formula; symmetry; system; theory; C33 [GPa]; C44 [GPa]; Poisson's ratio (Hill); polycrystalline P-wave velocity [km/s]; polycrystalline shear wave velocity [km/s]; θ_D^el [K]
Pd5Sr; No. 191; -; GGA-PBEsol; 250.3; 60.44; 0.308; 4.661; 2.456; 311.5
LuTe2Tl; No. 166; lattice parameters set to TlSbTe2 values; GGA-PBE; 47.73; 24.35; 0.243; 2.709; 1.578; 159.6